First-principles data

r2SCAN meta-GGA run on cubic AgOsO3 [Fd-3m] finished: formation enthalpy = -0.80 eV per atom